Calculated properties

An O atom (bonded to 2 In and 2 Zn; 2.57 Å from the defect) at an O vacancy holding one H (charge +1; as H on metal; the missing O was bonded to 2 In and 2 Zn; nearest metals Zn at 1.8 Å, Zn at 1.9 Å, In at 2.0 Å, In at 2.6 Å and In at 3.7 Å) in amorphous In-Ga-Zn oxide (In:Ga:Zn = 4:2:3) was studied in r2SCAN (remark: not checked against measurements; a learned potential made the glass; without the cell's charged background, about 0.2 eV higher per unit of positive charge; with the core hole its sign may differ), where its initial-state O 1s binding-energy shift (relative to its element's mean in the defect-free film) equals -0.16 eV and its initial-state O 1s binding-energy shift (relative to the same atom without the defect) equals 0.41 eV.
Ta_6/1T-HfS₂ (monolayer) was studied in r2SCAN+rVV10 (remark: this method missed its lab check; reactions weren't searched for, so a lower one may exist), where its energy of a form that breaks surface bonds, relative to the lowest intact form equals -1.80 eV.
Within r2SCAN, ZrO₂, polar orthorhombic phase (Pca21) (film orientation (011), biaxial strain +3%, domain state: single, tensor axes: 1 = long axis, 3 = P direction from the fluorite reference) (remark: not checked against measurements) is found to have an elastic constant C11 of 128 GPa, an elastic constant C22 of 331 GPa, an elastic constant C33 of 336 GPa, an elastic constant C23 of 96 GPa, an elastic constant C13 of 13 GPa and an elastic constant C12 of 41 GPa.
Within HSE06, Lu on Hf's site in monoclinic HfO2 in P21/c (in its lowest form at each charge) (remark: not checked against measurements) is found to have a change in formation energy at a hydrostatic volume change of -1.5% (charge -1, Fermi level at the valence band top) of 111 meV, a change in formation energy at a hydrostatic volume change of +1.5% (charge -1, Fermi level at the valence band top) of -101 meV, a change in formation energy at -2% biaxial strain in the (001) plane (charge -1, Fermi level at the valence band top) of 283 meV, a change in formation energy at +2% biaxial strain in the (001) plane (charge -1, Fermi level at the valence band top) of -230 meV, a change in formation energy at -1% strain under uniaxial stress along [100] (charge -1, Fermi level at the valence band top) of 68 meV and a change in formation energy at +1% strain under uniaxial stress along [100] (charge -1, Fermi level at the valence band top) of -69 meV.
A C atom (bonded to H, 2 C and Co, and to Ti of the surface; C-C 1.45 Å, C-Co 2.00 Å, C-surface Ti 2.45 Å) of intact adsorbed CoCp2 on bare (001) surface of C54-TiSi₂ (coverage 0.64 × 10¹⁴ cm⁻²) was studied in RPBE ΔSCF on r2SCAN+rVV10 geometries (remark: its lab check passed, but had no case like this; the thin slab distorts; the surface is metastable, as it has a lower form; partly dissociated, with a bond stretched by over 18%), where its core-level C 1s binding energy (from the Fermi level, calibrated to one measured line) equals 284.29 eV.
the gas-phase dissociative ionization e⁻ + YCl3(SMe2) → YCl3 + Me2S⁺ + 2 e⁻ was studied in PBE0-D3(BJ)//ωB97X-D3(BJ) (remark: not checked against measurements), where its thermochemical threshold energy at 0 K equals 9.74 eV.
Within RPBE on r2SCAN+rVV10 geometries, one Bi atom on freestanding graphene with a single C vacancy surrounded by 3 substitutional N atoms in place of its rim atoms (remark: not checked against measurements; assumes that the spin changes freely) is found to have a barrier to pass through the sheet from where it lands of 5.28 eV.
Within HSE06 on r2SCAN geometries, a Ga atom (bonded to 5 O; 3.68 Å from the defect) at an O vacancy (charge 0; the missing O was bonded to 4 Ga; nearest metals Ga at 1.4 Å, Ga at 2.0 Å, Ga at 2.1 Å, Ga at 2.2 Å and Ga at 3.4 Å) in am-Ga₂O₃ (remark: such values missed their lab check; a learned potential made the glass) is found to have a quadrupole coupling C_Q of ⁷¹Ga of -13.4 MHz.
Within r2SCAN+rVV10, the reaction HfCl3* → HfCl2* + Cl* (further dissociation; following HfCl4 → HfCl3* + Cl*; the grafted Hf is bonded to two Ge of the surface) on bare Ge(100), with buckled dimers (p(2×2)) (1.28 nm² cell) (remark: not checked against measurements) is found to have an activation barrier of 1.58 eV.
Within LDA, AP-stacked bilayer ZrSe₂ along the sliding path from AbC AcB to AbC BaC (at 1 GPa vertical pressure, sites listed from the bottom up, capitals for anions) (remark: not checked against measurements) is found to have a lattice constant (fixed at the lone layer's) of 3.709 Å, a 2D elastic constant C11 of one layer of 70.2 N/m and a 2D elastic constant C12 of one layer of 13.5 N/m.
gaseous Rh(C5Me5)(CO)⁺ (cation of: carbonyl(pentamethylcyclopentadienyl)rhodium) was studied in ωB97M-V//ωB97X-D3(BJ), where its ground-state spin multiplicity equals 2.
Within r2SCAN, N at the Rh(111)/N-terminated TiN(111) coincidence interface (solute coverage 1 atom per 1.00 nm², 16:13 coincidence cell, 13.9° rotation, TiN strained -0.4% and -0.4%) (remark: this method missed its lab check; an idealized interface, with no sites tried inside the TiN; the host has moments that may be an artifact) is found to have a Rice-Wang change in the work of separation per solute atom (negative if embrittling) (solute on the TiN fracture surface) of -0.55 eV and a change in the work of separation per area (solute on the TiN fracture surface) of -0.09 J/m².
Within rev-vdW-DF2//r2SCAN+rVV10, the reaction WOCl4 → WOCl3* + Cl* at a full inhibitor layer of butanethiol (bound by BuSH → C4H9* + S* + ½ H2; 2.7 per nm²), less one molecule per cell, on W (110), bare (supercell area of 1.48 nm²) (remark: not checked against measurements) is found to have a reaction energy (from the separated reactants to the adsorbed products) of -3.86 eV.
*BH₂OC(CF₃)(CHC(CF₃)(O)) dissociation to *hfac + *BH₂ on Ir(211) (hfac: hexafluoroacetylacetonate) was studied in harmonic transition-state theory on rev-vdW-DF2 (remark: this method missed its lab check on barriers; a bond is so stretched that an adsorbate may be little more than its pieces; a lower path, on which other bonds change too, may exist; the barrier may be far too high, as the path may not begin at the reactant's lowest pose; further bonds break past the saddle), where its log10 of the forward rate constant in s⁻¹ (200 °C) equals 4.7, its log10 of the forward rate constant in s⁻¹ (300 °C) equals 6.2 and its log10 of the forward rate constant in s⁻¹ (400 °C) equals 7.1.
An In atom (neighbours O at 2.08, 2.09, 2.15, 2.28 and 2.31 Å; H at 2.03 Å; nearest metal In at 3.05 Å; 2.03 Å from the defect) with the most spin in its sphere at an O vacancy holding two H (charge +1; as H2; the missing O was bonded to 2 In, 1 Ga and 1 Zn; nearest metals Zn at 2.3 Å, In at 2.3 Å, In at 2.5 Å, Ga at 2.5 Å and In at 3.3 Å) in amorphous In-Ga-Zn oxide (In:Ga:Zn = 1:2:1) was studied in LAK on r2SCAN geometries (remark: not checked against measurements; a learned potential made the glass; the isotropic part lacks core polarization; this form is never the stable one in HSE06), where its isotropic ¹¹⁵In hyperfine coupling equals 1310 MHz, its principal ¹¹⁵In hyperfine value (smallest in size) equals 1254 MHz, its principal ¹¹⁵In hyperfine value (middle in size) equals 1262 MHz and its principal ¹¹⁵In hyperfine value (largest in size) equals 1413 MHz.
a shorted capacitor of tetragonal (P4mm) BaTiO3 (001) between LaO-ended LaNiO3(001) electrodes (17 cation planes thick, ending in TiO2, cubic perovskite LaNiO3 strained to fit the film, abrupt single-domain model) was studied in r2SCAN+rVV10 (remark: not checked against measurements; carriers spilled into the film in r2SCAN+rVV10, so barriers and fields reflect a pinned band edge, not the interface), where its out-of-plane polarization in the film's middle as a share of the bulk's equals 56 %.
Pca2_1 Hf₀.₅Zr₀.₅O₂:W with 6.25% W and 3.12% charge-compensating vacancies, both on the cation sublattice (at zero stress, single quasirandom Zr₁₅Hf₁₄W₂O₆₄ supercell without domain walls, tensor axes: 1 long axis, 3 along P (P = 0 in fluorite)) was studied in PBEsol (remark: not checked against measurements), where its piezoelectric constant e33 equals -1.51 C/m², its piezoelectric constant e31 equals -2.06 C/m², its piezoelectric constant e32 equals -1.57 C/m², its piezoelectric constant e15 equals -0.30 C/m² and its piezoelectric constant e24 equals 0.61 C/m².
Within rev-vdW-DF2, the reaction 2/3 Ru3(CO)12(g) + 9 SiH2Cl2(g) → Ru2Si3(s) + 6 SiHCl3(g) + 8 CO(g) + 6 H2(g) (remark: this method missed its lab check, putting depositions too far uphill) is found to have an electronic reaction energy of 2.59 eV, a reaction free energy with each gas at 1 bar (200 °C) of -4.22 eV, a reaction free energy with each gas at 1 bar (300 °C) of -5.48 eV and a reaction free energy with each gas at 1 bar (400 °C) of -6.75 eV.
one F atom replacing one O atom in a-InGaZnO₄ at a reduced density of 5.53 g/cm³ (n-type limit (E_F at the CBM), chemical potentials set by ½F₂ and ½O₂, original first shell of the O site: Ga at 1.87 Å, In at 2.11, 2.24 and 2.42 Å) was studied in r2SCAN (remark: a learned potential made the glass; not checked against measurements; one site in one model; includes a lasting rearrangement of the glass), where its formation energy (charge +1) equals -1.02 eV and its formation energy (charge -1) equals 1.22 eV.
Within PBE0-D3(BJ)//ωB97X-D3(BJ), the gas-phase dissociative ionization e⁻ + InMe(SiMe3) → In(SiMe3)⁺ + CH3 + 2 e⁻ (remark: not checked against measurements) is found to have a thermochemical threshold energy at 0 K of 7.64 eV.
Rh_i in amorphous W₂C (seeded in the largest open-volume sites and relaxed, site-averaged) was studied in RPBE on r2SCAN geometries (remark: the same calculation in r2SCAN missed its lab check; a learned potential made the glass; the glass settled further at some sites; other atoms move most in some hops; single hops understate the barrier to diffusion), where its barrier of the easiest single hop equals 2.14 eV and its solution energy at the easiest hop's saddle (against bulk Rh) equals 2.52 eV.
Within r2SCAN+rVV10, single Ta atom on unsupported 1H-phase MoSe₂ monolayer with one Mo atom removed (in its adsorbed configuration) (remark: this method missed its lab check) is found to have a distance from the sheet's mid-plane of 0.00 Å.
Within LAK + Boltzmann transport with a constant relaxation time, Pt₅Al₃ in Pbam (r2SCAN-relaxed structure, c < a < b) (remark: the same calculation in r2SCAN missed its lab check on Hall coefficients for a constant mean free path) is found to have an ordinary weak-field Hall coefficient at 295 K (negative if electron-like) (field along a) of -7.51 ×10⁻¹⁰ m³/C, an ordinary weak-field Hall coefficient at 295 K (negative if electron-like) (field along b) of -2.17 ×10⁻¹⁰ m³/C, an ordinary weak-field Hall coefficient at 295 K (negative if electron-like) (field along c) of -2.04 ×10⁻¹⁰ m³/C and an ordinary weak-field Hall coefficient at 295 K (negative if electron-like) (averaged over directions) of -3.90 ×10⁻¹⁰ m³/C.
Within PBEsol ΔSCF on r2SCAN+rVV10 geometries, a Cl atom (bonded to 3 Ru of the surface) of reacted SiMe2Cl2 (split into C2H6ClSi (on Ru) and Cl (on Ru)) on bare Ru(0001) (coverage 0.99 per nm²) (remark: its lab check passed, but had no case like this; other products may be lower) is found to have a core-level Cl 2p3/2 binding energy (from the Fermi level, calibrated to one measured line) of 199.01 eV.
the Ru vacancy on Ru/Si-terminated CsCl-type RuSi(211) (ideal cut) was studied in RPBE + transition-state theory with r2SCAN vibrations (remark: the same calculation in r2SCAN missed its lab check on pure metals' adatoms; a lower path may exist; this ideal face wouldn't be stable in equilibrium; an unusually large prefactor, for which the harmonic approximation is untested), where its log10 of the defect's own diffusion coefficient in cm²/s at 300 °C (across [01-1]) equals -24.8.
Within rev-vdW-DF2, CH₃CHC adsorbed on Si-terminated t-MoSi₂(112) (remark: the surface itself rearranges) is found to have a shortest bond from adsorbate C to surface Si of 1.86 Å, a shortest bond from adsorbate C to surface Mo of 2.28 Å, a longest C-C bond length within the adsorbate of 1.51 Å and a C-H bond length within the adsorbate of 1.10 Å.
The reaction O-[C3H9Si]* + Zr(NMe2)4 → O-Zr(NMe2)3* + [C3H9Si]NMe2 (Zr(NMe2)4 = tetrakis(dimethylamido)zirconium) at a full inhibitor layer of (dimethylamino)trimethylsilane (bound by SiMe3(NMe2) + H* → SiC3H9* + C2H7N; 2.8 per nm²), less one molecule per cell, on amorphous SiO2 with 4.1 OH per nm² (1.45 nm² cell, gas at 10 Pa) was studied in transition-state theory on rev-vdW-DF2//r2SCAN+rVV10 (remark: not checked against measurements; one patch of a glass that a learned potential made; the slab has a lower form; with estimated vibrations), where its log10 of the net rate per site in s⁻¹, ignoring competing reactions (150 °C) equals -27.1, its log10 of the net rate per site in s⁻¹, ignoring competing reactions (250 °C) equals -22.9 and its log10 of the net rate per site in s⁻¹, ignoring competing reactions (350 °C) equals -20.1.
electron ionization of gaseous Rh(C₂H₄)(CO) with neutral loss of Rh(C₂H₄) to leave CO⁺ and 2 free electrons was studied in r2SCAN-D4//ωB97X-D3(BJ) (remark: not checked against measurements), where its thermochemical threshold energy at 0 K equals 15.96 eV.
A Cl atom (bonded to Si; one of 2 alike) of intact adsorbed SiCl4 on clean (110) surface of RuAl (coverage 1.00 × 10¹⁴ cm⁻²) was studied in PBEsol ΔSCF on r2SCAN+rVV10 geometries (remark: its lab check passed, but had no case like this; at best metastable, as a reacted form is lower; a charge-transfer final state, so the main line may lie higher), where its core-level Cl 2p3/2 binding energy (from the Fermi level, calibrated to one measured line) equals 200.64 eV.
Within RPBE//rev-vdW-DF2, the reaction CH3* → CH2* + H* on Mo(110) precovered with 7.1 CH3 per nm² (1.12 nm² cell) is found to have an activation barrier from the adsorbed reactant of 0.63 eV and an energy of the transition state less that on the clean surface, both relative to the gas of 0.93 eV.
Within transition-state theory on HSE06-D3(BJ)//r2SCAN+rVV10, the etch step (*Si)3SiBr + HBr(g) → (*Si)2SiBr2 + *SiH (HBr breaking the Si-Si back bond) on Si(111), with one H on each top Si atom (1.15 nm² cell) (remark: r2SCAN+rVV10 missed its lab check on barriers; a higher saddle may lie on the way; a lower path may exist; other bonds change too) is found to have a log10 of the rate of crossing the barrier in s⁻¹ (from the gas at 1 Torr, per free site, 25 °C) of -28.2, a log10 of the rate of crossing the barrier in s⁻¹ (from the gas at 1 Torr, per free site, 250 °C) of -15.0, a log10 of the rate of crossing the barrier in s⁻¹ (from the gas at 1 Torr, per free site, 600 °C) of -7.9, a log10 of the rate constant of crossing the barrier in s⁻¹ (from the adsorbed state, 25 °C) of -22.4 and a log10 of the rate constant of crossing the barrier in s⁻¹ (from the adsorbed state, 250 °C) of -7.8.
Within transition-state theory on PBE0-D3(BJ), the gas-phase reaction Si5H12 + NH3 → Si(SiH3)3(NH2) + SiH4 (remark: not checked against measurements; the barrier from the reactants' complex may be much higher) is found to have a log10 of the rate per molecule in s⁻¹ under 100 Pa of the co-reactant (200 °C) of -13.5, a log10 of the rate per molecule in s⁻¹ under 100 Pa of the co-reactant (300 °C) of -10.5 and a log10 of the rate per molecule in s⁻¹ under 100 Pa of the co-reactant (400 °C) of -8.3.